{"formula": "Rh3In", "sg": "I4/mmm", "xc": "vdW-DF-cx", "mean atomic volume [Å³ per atom]": 14.9}
{"formula": "rhombohedral In2S3", "sg": "R-3c, rhombohedral", "xc": "DFT-r2SCAN", "lowest optical phonon frequency at Γ (imaginary shown as negative) [1/cm]": 65.09}
{"formula": "tetragonal BiSO", "sg": "I4/mmm, tetragonal", "xc": "DFT-r2SCAN", "remark": "without LO-TO splitting", "highest-frequency Γ mode without LO–TO splitting [1/cm]": 518}
{"formula": "cubic ZrRaO3", "sg": "Pm-3m, cubic", "xc": "DFT-r2SCAN", "static k value": 48.0}
{"formula": "tetragonal AgCsPo", "sg": "P4/nmm, tetragonal", "case": "+1% biaxial strain in the (001) plane", "xc": "DFT-r2SCAN", "mean atomic volume [Å³ per atom]": 39.0}
{"formula": "hexagonal Al3InS4", "sg": "P63mc, hexagonal", "xc": "rVV10", "hole effective mass (harmonic mean over directions) [m_0]": 0.539, "arithmetic mean of the Voigt and Reuss shear moduli [GPa]": 19.14, "E_VRH [GPa]": 48.51, "elastic stiffness c11 [GPa]": 98.39, "elastic stiffness c12 [GPa]": 30.00}
{"formula": "tetragonal Al2NiTi", "sg": "P4/mmm, tetragonal", "xc": "DFT-r2SCAN", "DOS within ~0.2 eV of E_F [states/eV per atom]": 0.566, "mean Fermi velocity ⟨v_F⟩ [10⁵ m/s]": 4.152, "arithmetic mean of the Voigt and Reuss shear moduli [GPa]": 85.09, "E_VRH [GPa]": 212.4, "elastic stiffness c11 [GPa]": 228.8, "elastic stiffness c12 [GPa]": 95.92}
{"formula": "tetragonal NbTaAu2Ag4Se8", "sg": "P-4m2, tetragonal", "xc": "DD-RSH-CAM", "computed energy band gap [eV]": 2.53}
{"formula": "SrCa5P3At3", "sg": "Cm", "xc": "DFT-PBEsol", "static k value": 12.9}
{"formula": "tetragonal AlLiSiO4", "sg": "I-4, tetragonal", "xc": "DFT-r2SCAN", "m_e* [m_0]": 0.50}
{"formula": "cubic PbSnPd6", "sg": "Fm-3m, cubic", "xc": "DFT (LDA)", "mean atomic volume [Å³ per atom]": 15.6}
{"formula": "trigonal Sn2GeSe3", "sg": "P3m1, trigonal", "xc": "DFT (LDA)", "elastic stiffness c44 [GPa]": 31.95, "Hill-averaged Poisson ratio": 0.273, "longitudinal wave velocity of the polycrystalline aggregate [km/s]": 3.705, "transverse wave speed c_T in a polycrystalline solid [km/s]": 2.070, "θ_D from elastic constants [K]": 237.0}
{"formula": "trigonal GaNbHfC", "sg": "P-3m1, trigonal", "xc": "SevenNet-l3i5 (machine-learned potential)", "arithmetic mean of the Voigt and Reuss shear moduli [GPa]": 65.57, "E_VRH [GPa]": 172.7, "elastic stiffness c11 [GPa]": 234.2, "elastic stiffness c12 [GPa]": 111.8, "elastic stiffness c13 [GPa]": 123.6, "elastic stiffness c33 [GPa]": 227.5}
{"formula": "Ni3ZnC", "sg": "Pm-3m", "case": "+0.8% biaxial strain in the (001) plane", "xc": "DFT-r2SCAN", "mean atomic volume [Å³ per atom]": 10.5}
{"formula": "monoclinic Ga4Te3Se", "sg": "Pm, monoclinic", "xc": "GW (G₀W₀@PBEsol)", "remark": "doubtful: a single step from semilocal orbitals may not be sound here", "computed energy band gap [eV]": 0.22}
{"formula": "cubic AlWBa2O6", "sg": "Fm-3m, cubic", "xc": "SG4", "DOS within ~0.4 eV of E_F [states/eV per atom]": 0.437}
{"formula": "tetragonal SnIn6ZnN8", "sg": "P-42m, tetragonal", "xc": "DFT-PBEsol", "elastic stiffness c44 [GPa]": 81.19, "Hill-averaged Poisson ratio": 0.325, "longitudinal wave velocity of the polycrystalline aggregate [km/s]": 5.533, "transverse wave speed c_T in a polycrystalline solid [km/s]": 2.816, "θ_D from elastic constants [K]": 380.9}
{"formula": "monoclinic Zn4SSeTe2", "sg": "Cm, monoclinic", "xc": "SevenNet-0 (machine-learned potential)", "mean atomic volume [Å³ per atom]": 25.7}
{"formula": "orthorhombic AgRhIr2", "sg": "Pmm2, orthorhombic", "xc": "DFT-PBEsol", "computed energy band gap [eV]": 0.00}
{"formula": "tetragonal SnCr2", "sg": "I4/mmm, tetragonal", "xc": "DFT-PBEsol", "enthalpy of formation [eV per atom]": 0.26}
{"formula": "Sc2C", "sg": "P-3m1", "case": "+0.5% biaxial strain in the (0001) plane", "xc": "DFT-PBEsol", "remark": "without LO-TO splitting", "highest-frequency Γ mode without LO–TO splitting [1/cm]": 468}
{"formula": "orthorhombic CuPtRuTi", "sg": "Pmmm, orthorhombic", "xc": "MACE-MPA-0 (machine-learned potential)", "mean atomic volume [Å³ per atom]": 14.0}
{"formula": "SrNiSi2", "sg": "R-3m", "xc": "DFT-PBEsol", "DOS within ~0.2 eV of E_F [states/eV per atom]": 0.324, "mean Fermi velocity ⟨v_F⟩ [10⁵ m/s]": 6.279, "arithmetic mean of the Voigt and Reuss shear moduli [GPa]": 51.92, "E_VRH [GPa]": 129.9, "elastic stiffness c11 [GPa]": 198.3, "elastic stiffness c12 [GPa]": 71.16}
{"formula": "cubic AlAgRb2I6", "sg": "Fm-3m, cubic", "xc": "DFT-r2SCAN", "m_e* [m_0]": 0.16}